{"compound": "Co2C (001)", "space_group": "Pnnm, no. 58", "system": "t_film = 5.7 Å", "method": "MACE-MPA-0 (machine-learned potential)", "surface energy [J/m²]": 2.37}
{"compound": "PtNi2Al3 (010)", "space_group": "Cmmm, no. 65", "system": "t_film = 6.2 Å", "method": "GGA-PBEsol", "surface energy [J/m²]": 1.80}
{"compound": "Zn2SSe (11-20)", "space_group": "P3m1, no. 156", "system": "t_film = 5.8 Å", "method": "GGA-PBEsol", "surface energy [J/m²]": 0.43}
{"compound": "Rh", "space_group": "Fm-3m", "system": "(111) surface, 8.7 Å film", "method": "r²SCAN", "remark": "doubtful: it includes the strain energy of another functional's geometry", "surface energy [J/m²]": 2.20}